{"compound": "Sc-Ir-Ni compound Sc4Ir3Ni", "space_group": "I4/mmm", "system": "Ru at the Ir position (Ru_Ir) (site 1 of 2), 1 out of 12", "method": "r2SCAN meta-GGA", "density of states within about 0.4 eV of the Fermi energy [states/eV per atom]": 0.395}
{"compound": "Ta2Nb2CrN5 (tantalum niobium chromium nitride)", "space_group": "I4mm", "system": "(1 1 0) facet, film thickness 4.3 Å", "method": "DFT (PBEsol)", "remark": "not the ground state", "surface energy per unit area [J/m2]": 1.27}
{"compound": "Sr-Y-Cd-Ag compound Sr6Y3CdAg5", "space_group": "Pmc21", "system": "middle pair", "method": "CHGNet 0.3.0 (machine-learned potential)", "remark": "doubtful: it relaxed to a cell whose proportions differ from the given one's by over 8%", "energy of the pair relative to the two isolated defects [eV]": -0.036}
{"compound": "rubidium copper trichloride", "space_group": "I4/mmm", "system": "(1 0 0) facet, film thickness 6.8 Å", "method": "DFT-LDA", "conduction band minimum below the vacuum level [eV]": 6.13}
{"compound": "In2Po5", "system": "2D sheet", "method": "HISS", "VBM depth below vacuum [eV]": 5.13}
{"compound": "SnNi3S2Se2", "space_group": "C2", "method": "HSE06 hybrid DFT", "density of states within about 0.4 eV of the Fermi energy [states/eV per atom]": 0.549}
{"compound": "Zr5Pb3O", "space_group": "P63/mcm", "system": "neutral Pb-on-Zr antisite (17-fold site), 36-atom cell", "method": "DFT (PBEsol)", "density of states within about 0.4 eV of the Fermi energy [states/eV per atom]": 0.528}
{"compound": "La-Ag-Zn-Ga compound La2AgZn3Ga4", "space_group": "P-4m2", "system": "neutral vacancy on the Zn sublattice (V_Zn) (5-fold site), 30-atom supercell, elemental reference states", "method": "r²SCAN+SOC", "remark": "doubtful: it includes the strain energy of another functional's geometry", "E_f [eV]": 1.36}
{"compound": "TiTa2Ru6Al3", "space_group": "P-3m1", "system": "W substituting for Ta, 25% W", "method": "r2SCAN meta-GGA", "density of states within about 0.4 eV of the Fermi energy [states/eV per atom]": 0.334}
{"compound": "Ba2TiNbO6 (barium titanium niobium oxide)", "space_group": "Fm-3m", "system": "Pb at the Ti position (Pb_Ti), 1 out of 4", "method": "DFT (PBEsol)", "cell length a [Å]": 8.221, "mean dopant–neighbour distance over the 6 closest atoms [Å]": 2.315, "lattice volume change on a per-atom basis [%]": 6.684}
{"compound": "magnesium orthogermanate", "space_group": "Pbam", "method": "LAK", "remark": "doubtful: it includes the strain energy of another functional's geometry", "heat of formation [eV atom⁻¹]": -2.56}
{"compound": "Sc-In-Ga compound Sc5In4Ga", "space_group": "P4/mmm", "method": "r²SCAN+SOC", "density of states within about 0.4 eV of the Fermi energy [states/eV per atom]": 0.780}
{"compound": "Sc-Rh-Au-Cu compound Sc4Rh2AuCu", "space_group": "R-3m", "system": "(10-10) facet, film thickness 4.0 Å", "method": "HSE06 hybrid DFT", "density of states within about 0.2 eV of the Fermi energy [states/eV per atom]": 0.588}
{"compound": "Cu4MnSe4 (copper manganese selenide)", "space_group": "I-42m", "method": "BLYP", "magnetic moment [Bohr magnetons per atom]": 0.33}
{"compound": "LiBa2RuO6 (lithium barium ruthenium oxide)", "space_group": "Fm-3m", "method": "SevenNet-0 (machine-learned potential)", "volume per atom [A^3/atom]": 13.6}
{"compound": "chalcopyrite silver gallium sulfide", "space_group": "I-42d", "system": "Lu at the Ag position (Lu_Ag), 1 out of 10", "method": "r²SCAN+rVV10+SOC", "energy of substitution [eV]": -0.24}